DFT results

compound & case & functional & remark & quadrupole interaction constant C_Q of the ⁷¹Ga nucleus [MHz] & electric field gradient asymmetry parameter \\
\hline
a-InGaZnO$_{4}$ & Ga atom (bonded to 4 O; 3.81 Å from the defect) at an O vacancy holding one H (charge -1; as H on metal; the missing O was bonded to 3 In and 1 Ga; nearest metals In at 1.6 Å, In at 1.8 Å, In at 2.2 Å, Zn at 3.5 Å and Ga at 3.6 Å) & r²SCAN & such values missed their lab check; a learned potential made the glass; metals trap two of the electrons, and in HSE06 such forms are almost never as stable as charge +1; the sign means little, as η is near 1 & -14.9 & 0.90 \\